Within DFT (PBEsol), Sc₆InGaAl₄N₁₂ (Cm) (remark: doubtful: it relaxed to a cell whose proportions differ from the given one's by over 8%) is found to have an energy of mixing from Sc3GaAl2N6 and Sc3InAl2N6 in the P3m1 structure of -3.084 meV/atom and a hole mass (harmonic mean over directions) of 0.944 m_e.